t-lanthanum orthovanadate, +1% uniaxial strain parallel to [100] / HSE06 / calculated smallest valence-to-conduction band gap at the same k-point 4.582 eV